Formula  Space group  System  Functional  Result  experiment
gupeiite (Fe₃Si)  -  -  optB88-vdW  density of states within about 0.4 eV of the Fermi level 0.934 states/eV per atom; spin polarisation near the Fermi level 9.99 %; largest spin moment on one atom 2.485 μB  ordered moment = 2.3 μB (D03, for Fe, B site, approximate, neutron diffraction)
ScFe₂SnO₆  #146  Bi on the Sn site, 1 out of 4  r2SCAN+rVV10  density of states within about 0.4 eV of the Fermi level 0.338 states/eV per atom; spin polarisation near the Fermi level 2.48 %; net spin moment of the cell 0.459 μB; largest spin moment on one atom 3.907 μB  -
Ta₂TiSi₂C₅  #156  N on the C site (next to 4 Si), 1 out of 15  TM  density of states within about 0.4 eV of the Fermi level 0.394 states/eV per atom  -
Pt₂Cu₄Al₉  #146  Pb on the Pt site (site 2 of 2), 1 out of 4  WC  density of states within about 0.4 eV of the Fermi level 0.285 states/eV per atom  -
Rh₂NiAl₃  #123  neutral Ni vacancy, 24-atom host supercell  r2SCAN  density of states within about 0.4 eV of the Fermi level 0.311 states/eV per atom  -
TaSe₂  #64  -  HSEsol+SOC  density of states within about 0.4 eV of the Fermi level 0.490 states/eV per atom  -
ordered YSe₀.₇₅S₀.₂₅  #221  neutral S antisite on the Se site, 32-atom host supercell  vdW-DF-cx  density of states within about 0.4 eV of the Fermi level 0.492 states/eV per atom  -
Y₆RhIn₂  #189  -  LDA  density of states within about 0.4 eV of the Fermi level 1.370 states/eV per atom  -
tetragonal Mo₅Si₃  #140  -  HSE06  density of states within about 0.4 eV of the Fermi level 0.478 states/eV per atom  -
NbWMo2Si8  I4/mmm  -  SCAN+rVV10  density of states within about 0.4 eV of the Fermi level 0.218 states/eV per atom  -
Fe₃Al₄  #12  Sn on the Al site (10-fold site), 8.33% Sn substitution  r2SCAN  density of states within about 0.4 eV of the Fermi level 0.412 states/eV per atom; spin polarisation near the Fermi level -37.80 %; net spin moment of the cell 17.48 μB; largest spin moment on one atom 2.324 μB  -
Sr2Cu3S4O  Imm2  -  v2-sregTM  density of states within about 0.4 eV of the Fermi level 0.496 states/eV per atom  -
Zr₃S  #1  -  r2SCAN  density of states within about 0.4 eV of the Fermi level 0.735 states/eV per atom  -
Pu₃Al  #99  -  r2SCAN  density of states within about 0.4 eV of the Fermi level 1.348 states/eV per atom; largest spin moment on one atom 4.463 μB  -
Fe₄PtNi₃  #123  neutral Ni antisite on the Fe site, 32-atom host supercell  r2SCAN  density of states within about 0.4 eV of the Fermi level 0.625 states/eV per atom; spin polarisation near the Fermi level -55.70 %; net spin moment of the cell 54.9 μB; largest spin moment on one atom 3.113 μB  -
ZrCoPt₂  #139  neutral Zr antisite on the Pt site, 36-atom host supercell  SCAN+rVV10  density of states within about 0.4 eV of the Fermi level 0.464 states/eV per atom; spin polarisation near the Fermi level -18.43 %; net spin moment of the cell 13.74 μB; largest spin moment on one atom 1.951 μB  -